zircon-type HfSiO4, -3% uniaxial strain along [110] / hybrid DFT (HSE06) / theoretical smallest direct gap: 7.620 eV